Sc at the Σ5 (210)[001] symmetric tilt grain boundary in bcc Mo, substituted for Mo, areal solute concentration 1.13 atoms/nm²
functional: DFT (r2SCAN)
nearest-neighbour Sc–Mo spacing (minimum): 2.84 Å
Bader charge on the scandium solute: 1.47 e
expansion normal to the boundary relative to the clean boundary: 0.03 Å